Formula	System	Method	Remark	Result
amorphous Si$_3$N$_4$ surface with 4.3 NH$_2$ nm⁻² and 4.3 NH nm⁻²	(2,4-dimethylpentadienyl)(ethylcyclopentadienyl)ruthenium adsorbed on a full inhibitor layer of acetic acid (bound by AcOH + NH2* → C2H3O2* + NH3; 4.3 per nm²), less one molecule per cell,, 1.16 nm² surface unit cell	r²SCAN+rVV10	one patch of a glass that a learned potential made; the slab has a lower form	shortest distance from the molecule's H to an inhibitor's O 2.52 Å; height of the precursor's Ru above the undisturbed layer's top heavy atom 1.2 Å; net Bader charge of the adsorbed molecule 0.02 e
amorphous SiO$_2$ surface bearing 4.1 OH groups per nm²	bis(tert-butylimido)bis(dimethylamido)molybdenum adsorbed on a full inhibitor layer of butylphosphonic acid (bound by BuPO3H2 + OH* → PC4H10O3* + H2O; 3.4 per nm²), less one molecule per cell,, 1.45 nm² surface unit cell	r²SCAN+rVV10	one patch of a glass that a learned potential made; the slab has a lower form	shortest distance from the molecule's H to an inhibitor's O 2.33 Å; height of the precursor's Mo above the undisturbed layer's top heavy atom -0.5 Å; net Bader charge of the adsorbed molecule 0.03 e